Calculated properties

crystal & symmetry & method & SR exact-exchange weight from optimal tuning [%] & spatial spread of the Wannier orbital on which the hybrid functional is tuned [Å²] \\
\hline
Cd3GeO5 & P4/nmm & an optimally tuned hybrid (PBE-based) & 19.7 & 1.19 \\
Ga2BeSiAs4 & I-4, tetragonal & an optimally tuned hybrid (PBE-based) & 26.4 & 3.55 \\